According to WC, Pb3ZrTiRuO9 (space group Amm2) (-1.2% biaxial strain in the (100) plane) has a near-Fermi-level density of states (DOS, window half-width ≈ 0.4 eV) of 0.213 states/eV per atom, a near-EF spin polarization of -35.35 % and a maximum atom-resolved spin moment of 1.274 μB. At the rev-vdW-DF2 level, TiPtS4 (space group P-3m1) (on the lattice of SnPtS4) (remark: doubtful: the gap is so narrow that the bands may be crossed or inverted) shows a calculated band gap Eg of 0.1 eV. At the SCAN level, NaCaCoH6 (space group F-43m) (on the lattice of NaSrCoH6) shows a me* of 0.75 m_0. According to HSE06 hybrid DFT, LaRhIn₄Si₂ (space group P4/mmm) has an incompressibility of 84 GPa. According to PET-OMat-S (machine-learned potential), Ir₅Pt₃Ni₂ (space group Cm) (Cm ordering, 52% unlike pairs) has a mean atomic volume of 14 Å^3/atom. At the MS1 level, Cu₅SnSi (space group P4/mmm) shows a near-Fermi-level density of states (DOS, window half-width ≈ 0.2 eV) of 0.284 states/eV per atom. At the HSE06 hybrid DFT level, rock-salt indium(III) phosphide shows a near-Fermi-level density of states (DOS, window half-width ≈ 0.2 eV) of 0.415 states/eV per atom and a Fermi-surface average of vF of 8.264 10⁵ m/s. According to BEEF-vdW, FeCoGa (space group I4mm) has a magnetic moment per atom of 1.2 Bohr magnetons per atom.